freestanding Hf₀.₅Zr₀.₅O₂ membrane with (101) faces and 5 cation layers, derived from the tetragonal P42/nmc polymorph, indexed on a 3.6 × 3.6 × 5.2 Å cell, Hf and Zr in alternate planes, with 1 × (3 O replaced by 2 N) on each face per 45 Å² cell | one-shot HSE06 on r²SCAN+rVV10 orbitals and geometries (remark: not checked against measurements; it may have no barrier to the lower form; only metastable; the k-mesh can miss a band edge) | EA (bulk band edge, higher-vacuum-level surface) 2.13 eV | electron affinity measured from the bulk EC to the lower of the two surface vacuum levels 1.77 eV